We ran HSE06 ΔSCF on an O atom (bonded to 1 H at 1.04 Å and 2 Si at 1.73 Å; bonded to the added H; 4.2 Å into the amorphous SiO2 from the interface) at interstitial H (charge +1; 4.7 Å into the amorphous SiO2 from the interface) in a stack of SiO2 on Si(001) under 1.5% biaxial tension (remark: atoms' shifts narrowly missed their lab check; one small model of the interface) and found that its O 1s XPS peak shift toward higher binding energy from the average position inside the amorphous SiO<sub>2</sub> before the defect is introduced is 2.94 eV. When N on O's site next to interstitial H in InGaZnO4 [P2/m] (Ga and Zn ordered in rows, charge 0, on the O site with 2 Ga at 1.90 Å and 2 Zn at 1.99 to 2.34 Å, atom: O with 1 Ga at 1.99 Å and 3 In at 2.19 to 2.28 Å, 2.2 Å from the defect) is calculated with r²SCAN ΔSCF (remark: such values missed their lab check), the O 1s BE shift referenced to the same crystallographic site in the pristine host is -0.21 eV, the O 1s binding energy minus its site-averaged value in the defect-free lattice is -0.31 eV, the initial-state term of ΔE<sub>B</sub>(O 1s) (defective minus perfect crystal, same site) is -0.14 eV and the ΔE<sub>B</sub>(O 1s) due to final-state effects (vs. the same site in the pristine host) is -0.07 eV. When Si on In's site next to interstitial H in bixbyite In2O3 [Ia-3] (charge +2, on the In site with 6 O at 2.13 to 2.23 Å, atom: O with 1 H at 0.98 Å, 3 In at 2.16 to 2.23 Å and 1 O at 2.53 Å, 1.0 Å from the defect) is calculated with r²SCAN ΔSCF (remark: such values missed their lab check), the O 1s BE shift vs. pristine crystal is 2.47 eV, the initial-state component of the oxygen 1s XPS chemical shift, referenced to the defect-free host is 1.71 eV and the ΔE<sub>B</sub>(O 1s) due to final-state effects (vs. the pristine host) is 0.76 eV. When O in an interstitial position next to O in an interstitial position in 4H-SiC (4H polytype, charge 0, on the C site with 4 Si at 1.88 to 1.90 Å, atom: O with 1 C at 1.40 Å and 1 Si at 1.74 Å, part of the defect) is calculated with HSE06 ΔSCF on r²SCAN geometries (remark: such values missed their lab check), the O 1s core-level binding energy shift relative to substitutional O on the C site in charge state +2 is -2.61 eV. We ran LAK ΔSCF on r²SCAN geometries on an O atom (of a hydroxyl; neighbours Ga at 1.90 Å (which has 3 O), In at 2.09 Å (6 O); H at 0.972 Å; 0.97 Å from the defect) at interstitial H (charge -1; as a hydroxyl; nearest metals Ga at 2.5 Å, In at 2.6 Å, In at 2.9 Å, Ga at 3.0 Å and In at 3.1 Å) in amorphous oxide of In and Ga in the atomic ratio 3:1 (remark: a learned potential made the glass; metals trap two of the electrons, and in HSE06 such forms are almost never as stable as charge +1; without the cell's charged background, about 0.2 eV higher per unit of positive charge) and found that its O 1s binding energy relative to the average for oxygen in the defect-free film is 1.68 eV. We ran r²SCAN ΔSCF on an O atom (bonded to 3 Al at 1.78 to 1.91 Å; 5.0 Å into the amorphous Al2O3 from the electrode's outer plane) in a stack of amorphous Al<sub>2</sub>O<sub>3</sub> film between (0001)-oriented ruthenium electrodes (remark: atoms' shifts narrowly missed their lab check; one small model of the interface; the stack has a lower, rebuilt form; the shift's zero is unsure by a few tenths of an eV) and found that its O 1s core-electron binding energy shift (ΔCEBE), zeroed at the mean for amorphous Al<sub>2</sub>O<sub>3</sub> lying 3 to 5.5 Å from the metal is -0.34 eV. We ran r²SCAN ΔSCF on an O atom (of a hydroxyl; neighbours In at 2.23 Å (which has 6 O), In at 2.25 Å (6 O); H at 0.986 Å; 0.99 Å from the defect) at interstitial H (charge -1; as a hydroxyl; nearest metals Ga at 2.3 Å, In at 2.6 Å, In at 2.7 Å, Ga at 2.7 Å and In at 2.9 Å) in amorphous 2:2:1 indium-gallium-zinc oxide (remark: a learned potential made the glass; the structure isn't a minimum in HSE06; metals trap two of the electrons, and in HSE06 such forms are almost never as stable as charge +1; without the cell's charged background, about 0.2 eV higher per unit of positive charge) and found that its O 1s binding energy relative to the average for oxygen in the defect-free film is 0.11 eV. When an O atom (neighbours Ga at 1.83 Å (which has 4 O), Ga at 1.94 Å (5 O), Ga at 2.00 Å (5 O)) in amorphous Ga-Zn oxide (Ga:Zn = 1:1) (defect-free, quenched sample 1) is calculated with r²SCAN ΔSCF (remark: not checked against measurements; a learned potential made the glass), the O 1s binding energy relative to the average for oxygen in the defect-free film is -0.03 eV. We ran HSE06 ΔSCF on r²SCAN geometries on an O atom (of a hydroxyl; neighbours Zn at 2.08 Å (which has 5 O), In at 2.27 Å (6 O), In at 2.32 Å (6 O); H at 0.971 Å; 0.97 Å from the defect) at interstitial H (charge +1; as a hydroxyl; nearest metals Zn at 2.4 Å, In at 2.5 Å, In at 2.8 Å, Ga at 2.9 Å and Zn at 2.9 Å) in amorphous 1:3:2 indium-gallium-zinc oxide (remark: a learned potential made the glass; without the cell's charged background, about 0.2 eV higher per unit of positive charge) and found that its O 1s binding energy relative to the average for oxygen in the defect-free film is 1.62 eV. When interstitial N next to interstitial N in monoclinic HfO2 [P21/c] (charge -2, on the O site with 3 Hf at 2.04 to 2.14 Å, atom: O with 4 Hf at 2.10 to 2.57 Å, 2 N at 2.31 to 2.65 Å and 3 O at 2.39 to 2.56 Å, part of the defect) is calculated with r²SCAN ΔSCF (remark: such values missed their lab check), the O 1s binding energy minus its site-averaged value in the defect-free lattice is -1.43 eV, the initial-state O 1s binding-energy shift with respect to the O site average in the pristine crystal is -1.08 eV and the final-state contribution to the O 1s core-level shift relative to the average over O sites in the perfect crystal is -0.35 eV. When an O atom (bonded to 1 Si at 1.62 Å and 2 Zr at 2.18 to 2.23 Å; 0.6 Å into the amorphous SiO2 from the interface) in a stack of a-ZrO<sub>2</sub>/a-SiO<sub>2</sub> stack is calculated with HSE06 ΔSCF (remark: atoms' shifts narrowly missed their lab check; one small model of the interface; includes this model's interface dipole), the O 1s core-electron binding energy shift (ΔCEBE), with the a-ZrO<sub>2</sub> interior average set to zero is 0.89 eV. We ran HSE06 ΔSCF on r²SCAN geometries on an O atom (neighbours Ga at 1.85 Å (which has 4 O), Ga at 1.86 Å (4 O), Ga at 1.92 Å (4 O); 2.78 Å from the defect) at an O vacancy holding one H (charge +1; as H on metal; the missing O was bonded to 2 Ga and 2 Zn; nearest metals Ga at 1.9 Å, Zn at 2.0 Å, Zn at 2.3 Å, Ga at 2.4 Å and Ga at 3.2 Å) in amorphous oxide of Ga and Zn in the atomic ratio 5:1 (remark: not checked against measurements; a learned potential made the glass; without the cell's charged background, about 0.2 eV higher per unit of positive charge) and found that its O 1s binding energy relative to the average for oxygen in the defect-free film is 1.12 eV.